Simulation summary

Mg2ZnCd5O8 in Cm; PBEsol; E_form: -1.47 eV/atom
Sn3S5Se in Cm, sheet, 1 layer; PET-OMat-S+D3(BJ) (machine-learned potential); E_form: -0.44 eV/atom
MnGaSn in P4/nmm; LDA; E_form: -0.02 eV/atom
AuCuSnBi in P3m1; LDA (remark: doubtful: it includes the strain energy of another functional's geometry); E_form: 0.05 eV/atom
NbMoTa2S8 in Pmmm; SevenNet-l3i5 (machine-learned potential); E_form: -0.75 eV/atom
WMoS2Se2 in Pm, free-standing 2D crystal, thickness 1 layer; PET-OMAD-S+D3(BJ) (machine-learned potential); E_form: -0.68 eV/atom
potassium tetrachloropalladate(II) in P4/mmm; PBEsol; E_form: -1.42 eV/atom [experiment: formation enthalpy = -1.602 eV/atom (298 K)]
ordered Sn0.125Si0.375Ge0.5 in I-42m; r2SCAN; E_form: 0.04 eV/atom
wurtzite aluminum phosphide; PET-OMAD-S+D3(BJ) (machine-learned potential); E_form: -0.51 eV/atom [experiment: AlP (F-43m): formation enthalpy = -39.3 kcal/mol (298 K)]
PdSb2 in Pa-3; SevenNet-0 (machine-learned potential); E_form: -0.35 eV/atom
GeGa2Te4 in R3m; rev-vdW-DF2; E_form: -0.17 eV/atom
ordered Mg0.5Zn0.5Se in P3m1; PBEsol+D3(BJ) (remark: doubtful: it includes the strain energy of another functional's geometry); E_form: -0.85 eV/atom
In2AlGaS6 in R3; PBE; E_form: -0.61 eV/atom
Ta2NbC3 in I4/mmm; PBEsol (remark: doubtful: it includes the strain energy of another functional's geometry); E_form: -0.67 eV/atom
Ga4N3As in Cm; PBEsol; E_form: -0.25 eV/atom
TaNb2W3C5 in Cm; optB88-vdW; E_form: -0.33 eV/atom
Hf2S2SeTe in Pm, sheet, 1 layer; PBE+D3(BJ); E_form: -1.28 eV/atom
InGa3Te4 in I-42m; LDA; E_form: -0.20 eV/atom
BaCd2CTe in P3m1; PBE; E_form: 0.04 eV/atom
WGeSi in I4mm; PBEsol; E_form: -0.21 eV/atom
HfSn2Se6 in C2/m; PBE+D3(BJ); E_form: -0.65 eV/atom
ordered Hf0.5Ti0.5Si in P21/m; SevenNet-l3i5 (machine-learned potential); E_form: -0.79 eV/atom
K2Pt4Se3S3 in Cm; WC (remark: doubtful: it includes the strain energy of another functional's geometry); E_form: -0.65 eV/atom
GeSc2Te2S2 in I-4m2; PW91 (remark: doubtful: it includes the strain energy of another functional's geometry); E_form: -0.94 eV/atom